First-principles data

With HSE06, we obtain for polar orthorhombic (Pca21) HfO2 with Sc on 6.25% of the cation sites and Ta on 6.25% of the cation sites (stress-free, one quasi-random Hf28Sc2Ta2O64 cell) (remark: not checked against measurements) a direction-averaged optical permittivity of 4.46.
With GGA-PBEsol, we obtain for polar orthorhombic (Pca21) ZrO2 with Lu on 6.25% of the cation sites and Ta on 6.25% of the cation sites (cell and ions relaxed to zero stress, single Zr28Lu2Ta2O64 SQS cell) (remark: not checked against measurements) a direction-averaged optical permittivity of 5.51.
With GGA-PBEsol, we obtain for polar orthorhombic (Pca21) Hf0.5Zr0.5O2 with In on 12.5% of the cation sites and Nb on 12.5% of the cation sites (cell and ions relaxed to zero stress, single Hf12Zr12In4Nb4O64 SQS cell) (remark: not checked against measurements) a direction-averaged optical permittivity of 5.53.
Calculations on V,N-codoped polar orthorhombic Hf0.5Zr0.5O2 (Pca2₁) with V on 12.5% of cation sites and N on 6.25% of anion sites (cell and ions relaxed to zero stress, single Hf14Zr14V4O60N4 SQS cell) with r²SCAN+rVV10 (remark: not checked against measurements) yield a direction-averaged optical permittivity of 5.25.
Calculations on tetragonal HfO2:Ce (P42/nmc, Ce at 6.25% of cations) (film constrained in plane to the (111) net of the polar phase, biaxially strained by +2%, own lowest-energy orientation, alloy modeled by one Hf30Ce2O64 SQS) with GGA-PBEsol (remark: not checked against measurements; the tetragonal cell is distorted, and is tetragonal only on average) yield a direction-averaged optical permittivity of 5.30.
With r²SCAN+rVV10, we obtain for polar orthorhombic ZrO2 whose cation sites are 12.5% Al and 6.25% Ti, with 3.12% of the O sites vacant to compensate (cell and ions relaxed to zero stress, single Zr26Al4Ti2O62 SQS cell) (remark: not checked against measurements) a direction-averaged optical permittivity of 4.85.
Calculations on t-phase Hf0.5Zr0.5O2 (space group P42/nmc) (film constrained in plane to the (101) net of the polar phase, biaxially strained by -3%, own lowest-energy orientation, alloy modeled by one Hf16Zr16O64 SQS) with LDA (remark: not checked against measurements) yield a direction-averaged optical permittivity of 5.41.
With LDA, we obtain for tetragonal (P42/nmc) Hf0.5Zr0.5O2:Co with Co at a cation-site fraction of 6.25% and compensating V_O at an O-site fraction of 3.12% (cell and ions relaxed to zero stress, single Hf15Zr15Co2O62 SQS cell) (remark: not checked against measurements; the gap is narrow, which makes responses unsure) a direction-averaged optical permittivity of 5.44.
With GGA-PBEsol, we obtain for oxygen-deficient tetragonal ZrO2 (P42/nmc), 3.12% of O sites vacant with no charge compensation (coherent with the polar phase's (111) plane at -2% biaxial strain, in its own energetically preferred orientation, Zr32O62 simulation cell) (remark: not checked against measurements) a direction-averaged optical permittivity of 6.13.
With GGA-PBEsol, we obtain for P21/c Hf0.5Zr0.5O2 with 3.12% of the cations replaced by Sr, charge-balanced by O vacancies at 1.56% site concentration (cell and ions relaxed to zero stress, single Zr16Hf15SrO63 SQS cell) (remark: not checked against measurements) a direction-averaged optical permittivity of 5.07.
With r²SCAN+rVV10, we obtain for tetragonal (P42/nmc) ZrO2 co-doped with 6.25 at.% La and 3.12 at.% W (cation basis) (cell and ions relaxed to zero stress, single Zr29La2WO64 SQS cell) (remark: not checked against measurements) a direction-averaged optical permittivity of 5.09.
Calculations on m-phase ZrO2 (P21/c) with a carbon content of 12.5% of all cations (cell and ions relaxed to zero stress, single Zr28C4O64 SQS cell) with LDA (remark: not checked against measurements) yield a direction-averaged optical permittivity of 4.89.
With GGA-PBEsol, we obtain for (Si, Ti) co-doped monoclinic ZrO2 (P21/c) with 6.25% Si and 6.25% Ti on the cation sites (cell and ions relaxed to zero stress, single Zr28Si2Ti2O64 SQS cell) (remark: not checked against measurements; the monoclinic phase is strongly distorted) a direction-averaged optical permittivity of 5.29.
Calculations on P21/c HfO2 with 18.8% of the cations replaced by Sm, charge-balanced by O vacancies at 4.69% site concentration (cell and ions relaxed to zero stress, single Hf26Sm6O61 SQS cell) with r²SCAN (remark: not checked against measurements) yield a direction-averaged optical permittivity of 4.42.
Calculations on polar orthorhombic (Pca21) HfO2 with La on 3.12% of the cation sites and Ta on 3.12% of the cation sites (stress-free, one quasi-random Hf30LaTaO64 cell) with r²SCAN+rVV10 (remark: not checked against measurements) yield a direction-averaged optical permittivity of 4.76.
With r²SCAN, we obtain for monoclinic (P21/c) ZrO2 with Ti on 37.5% of the cation sites (stress-free, one quasi-random Zr20Ti12O64 cell) (remark: not checked against measurements) a direction-averaged optical permittivity of 5.42.
Calculations on tetragonal (P42/nmc) HfO2 co-doped with 3.12 at.% Sc and 3.12 at.% Ta (cation basis) (cell and ions relaxed to zero stress, single Hf30ScTaO64 SQS cell) with r²SCAN+rVV10 (remark: not checked against measurements; the cell is held, and may deform if free) yield a direction-averaged optical permittivity of 4.78.
With LDA, we obtain for tetragonal (P42/nmc) HfO2:Y with Y at a cation-site fraction of 6.25% and compensating V_O at an O-site fraction of 1.56% (film constrained in plane to the (001) net of the polar phase, biaxially strained by -3%, own lowest-energy orientation, alloy modeled by one Hf30Y2O63 SQS) (remark: not checked against measurements) a direction-averaged optical permittivity of 5.17.
Calculations on P21/c-phase Hf0.5Zr0.5O2 with 6.25% of cation sites Al, 6.25% of cation sites Sc and 3.12% of O sites vacant to compensate charge (cell and ions relaxed to zero stress, single Hf14Zr14Al2Sc2O62 SQS cell) with HSE06 (remark: not checked against measurements) yield a direction-averaged optical permittivity of 4.27.
With r²SCAN+rVV10, we obtain for polar orthorhombic (Pca21) ZrO2 with Lu on 6.25% of the cation sites and Nb on 6.25% of the cation sites (cell and ions relaxed to zero stress, single Zr28Lu2Nb2O64 SQS cell) (remark: not checked against measurements) a direction-averaged optical permittivity of 5.11.
Calculations on P21/c ZrO2 with 6.25% of the cations replaced by Ba, charge-balanced by O vacancies at 3.12% site concentration (cell and ions relaxed to zero stress, single Zr30Ba2O62 SQS cell) with GGA-PBEsol (remark: not checked against measurements) yield a direction-averaged optical permittivity of 5.26.
With LDA, we obtain for polar orthorhombic HfO2 whose cation sites are 12.5% La and 6.25% Ce, with 3.12% of the O sites vacant to compensate (cell and ions relaxed to zero stress, single Hf26La4Ce2O62 SQS cell) (remark: not checked against measurements; the polar phase is strongly distorted) a direction-averaged optical permittivity of 5.29.
Calculations on monoclinic (P21/c) ZrO2 with La on 12.5% of the cation sites and compensating vacancies on 3.12% of the O sites, with the dopants filling adjacent cation planes in turn, normal to the polar phase's b axis (stress-free, Zr28La4O62 cell) with r²SCAN (remark: not checked against measurements) yield a direction-averaged optical permittivity of 4.77.
Calculations on tetragonal (P42/nmc) ZrO2:La with La at a cation-site fraction of 6.25% and compensating V_O at an O-site fraction of 1.56% (film constrained in plane to the (111) net of the polar phase, biaxially strained by -3%, own lowest-energy orientation, alloy modeled by one Zr30La2O63 SQS) with r²SCAN (remark: not checked against measurements; the tetragonal cell is distorted, and is tetragonal only on average) yield a direction-averaged optical permittivity of 4.83.
With GGA-PBEsol, we obtain for tetragonal (P42/nmc) Hf0.75Zr0.25O2 with Ba on 3.12% of the cation sites and compensating vacancies on 1.56% of the O sites (stress-free, one quasi-random Hf23Zr8BaO63 cell) (remark: not checked against measurements; the tetragonal cell is distorted, and is tetragonal only on average) a direction-averaged optical permittivity of 5.25.
With HSE06, we obtain for P21/c Hf0.5Zr0.5O2 with 6.25% of the cations replaced by Sc, charge-balanced by O vacancies at 1.56% site concentration (cell and ions relaxed to zero stress, single Hf15Zr15Sc2O63 SQS cell) (remark: not checked against measurements) a direction-averaged optical permittivity of 4.35.
Calculations on tetragonal (P42/nmc) ZrO2:Sr with Sr at a cation-site fraction of 6.25% and compensating V_O at an O-site fraction of 3.12% (cell and ions relaxed to zero stress, single Zr30Sr2O62 SQS cell) with GGA-PBEsol (remark: not checked against measurements) yield a direction-averaged optical permittivity of 5.44.
Calculations on tetragonal (P42/nmc) ZrO2:Al with Al at a cation-site fraction of 6.25% and compensating V_O at an O-site fraction of 1.56% (film constrained in plane to the (111) net of the polar phase, biaxially strained by +3%, own lowest-energy orientation, alloy modeled by one Zr30Al2O63 SQS) with r²SCAN+rVV10 (remark: not checked against measurements; the tetragonal cell is distorted, and is tetragonal only on average) yield a direction-averaged optical permittivity of 4.89.
With r²SCAN, we obtain for monoclinic (P21/c) ZrO2 with Se on 1.56% of the anion sites (Zr32O63Se periodic cell, no epitaxial constraint, relaxed lattice) (remark: not checked against measurements) a direction-averaged optical permittivity of 5.03.
Calculations on monoclinic HfO2 (P21/c), 75% Zr on cation sites, with adjacent dopant planes stacked along the polar phase's c axis (Zr24Hf8O64 periodic cell, no epitaxial constraint, relaxed lattice) with LDA (remark: not checked against measurements) yield a direction-averaged optical permittivity of 5.22.
Calculations on tetragonal ZrO2 in P42/nmc with Sn at 3.12% of the cation sites and uncompensated O vacancies at 1.56% of the O sites (cell and ions relaxed to zero stress, single Zr31SnO63 SQS cell) with r²SCAN+rVV10 (remark: not checked against measurements) yield a direction-averaged optical permittivity of 5.18.
Calculations on tetragonal (P42/nmc) HfO2 with uncompensated vacancies on 3.12% of the O sites (clamped to the polar phase's (111) plane at +2% biaxial strain, in its own lowest orientation, Hf32O62 cell) with r²SCAN+rVV10 (remark: not checked against measurements; the tetragonal cell is distorted, and is tetragonal only on average) yield a direction-averaged optical permittivity of 5.06.